First-principles data

Q: What does hybrid DFT (HSE06) give for the F–Zn complex (F_O–Zn_In) in bixbyite In2O3 (charge +1, spin 1/2, on the In site with 6 O at a mean 2.19 Å, about C1 symmetry, nucleus: F with 3 In at 2.18 to 2.35 Å, part of the defect, 3.65 Å from the atom with the most spin) (remark: in a test radical the isotropic part was over 25% off the all-electron value)?
A: The ¹⁹F principal hyperfine coupling constant (smallest in magnitude) is -5.14 MHz, the ¹⁹F principal hyperfine coupling constant (intermediate in magnitude) is -5.80 MHz, the ¹⁹F principal hyperfine coupling constant (largest in magnitude) is -6.48 MHz and the core contribution to the ¹⁹F Fermi-contact hyperfine coupling is 0.84 MHz.